Crystal & Symmetry & Case & Method & Remark & Average electron effective mass [m_e] \\
\hline
C$_{4}$H$_{3}$BrN$_{2}$ & P2$_{1}$/c & pressurized to 2 GPa & r²SCAN+D4 & - & 3.22 \\
C4H4GaI3N2 & P-1 & -1.2% biaxial strain in the (010) plane & rVV10 & doubtful & 3.41 \\
Cs$_{2}$NaMnClF$_{5}$ & I4mm & - & r²SCAN & doubtful & 5.57 \\
Ba2CdB2O6 & R-3m & - & GGA-PBEsol & - & 0.42 \\
BaYLiTe$_{3}$ & P2$_{1}$/m & - & GGA-PBEsol & - & 0.40 \\
PbCaSn$_{2}$O$_{6}$ & P4/mmm & - & SCAN+rVV10 & - & 0.27 \\
demicheleite-(Cl) (BiSCl) & - & - & r²SCAN+D4 & - & 0.65 \\
K$_{3}$AsS$_{4}$ & I$\bar{4}$3m & at the lattice parameters of Rb$_{3}$AsS$_{4}$ & v2-sregTM & - & 0.48 \\
AgFeBr2I2 & C2 & - & GGA-PBEsol & - & 3.18 \\
Li$_{2}$InGaSSe$_{3}$ & P1 & - & LDA & - & 0.23 \\
Zn$_{2}$SeO & P$\bar{4}$m2 & - & GGA-PBEsol & - & 0.07 \\
Mg3Cd3S4Se2 & P3m1 & -3% biaxial strain in the (0001) plane & r²SCAN & - & 0.22 \\
In$_{2}$Al$_{2}$STe$_{3}$ & P3m1 & (0001) biaxial strain, ε$_{∥}$ = +2%, ε$_{⊥}$ = 0 & LDA & - & 0.17 \\
BeZnTe$_{2}$ & Pna2$_{1}$ & - & TASK & doubtful & 0.50 \\
C$_{8}$H$_{6}$N$_{2}$O$_{2}$S$_{4}$ & P$\bar{1}$ & - & EV93 & doubtful & 1.11 \\
tetragonal CaTiO3 & I4/mcm & +0.8% uniaxial strain along [100] & HSE & doubtful & 0.77 \\